Computed values

1. Hg2Zn2S3Te (P3m1), (11-20) surface, 10.1 Å film: r2SCAN+D4 (remark: doubtful: it includes the strain energy of another functional's geometry) surface energy 0.2 J/m²
2. LaZr2Ga2 (I4/mmm), (100)-oriented surface, 6.4 Å film: r2SCAN+SOC work function 3.3 eV